Simulation summary

orthorhombic NiSi [Pnma, orthorhombic], free-standing wire, 1.51 nm across and running along [001],, Ni₄₂Si₄₂ per period, 84 atoms in total by r2SCAN -> N_broken/N_bulk for bonds no longer than 2.72 Å in the ideal cut 16 %, fraction of atoms with CN < CN_bulk in the ideal bulk-truncated structure 46 %